First-principles data

Compound; Symmetry; Functional; Shear modulus (Hill average) [GPa]; Young's modulus (Hill average) [GPa]; Poisson's ratio (Hill average); Longitudinal speed of sound in a polycrystal [km/s]; Transverse speed of sound in a polycrystal [km/s]; Elastic Debye temperature [K]
BeZn3Se2Te2; Pmm2, #25; PET-OMat-S+D3(BJ) (machine-learned potential); 28.78; 74.12; 0.288; 4.226; 2.307; 266.6